Simulation summary

Formula & Symmetry & System & Method & Electron work function [eV] \\
\hline
YZr2N3(11-20) slab & P-3m1, #164 & 9.8 Å thick & BEEF-vdW & 3.1 \\
BaMg & - & film with its surfaces parallel to the (101) planes, ca. 12 Å thick, outermost barium exchanged for calcium & DFT (PBEsol) & 3.0 \\